Computed values

Au8Ga2Si (space group C2/m) was studied in r²SCAN, where its mean Bader basin volume V_Bader of Au equals 20.2 Å^3, its mean Bader basin volume V_Bader of Ga equals 12.8 Å^3 and its mean Bader basin volume V_Bader of Si equals 11.0 Å^3.
Within r2SCAN+U, Na2CaUO4 (space group P2/m) is found to have a mean Bader basin volume V_Bader of Na of 8.7 Å^3, a mean Bader basin volume V_Bader of Ca of 11.8 Å^3, a mean Bader basin volume V_Bader of U of 17.3 Å^3 and a mean Bader basin volume V_Bader of O of 17.0 Å^3.